DFT results

[DFT-r2SCAN] FeNiRh₄ (space group #47): average volume per atom = 13.1 Å3/atom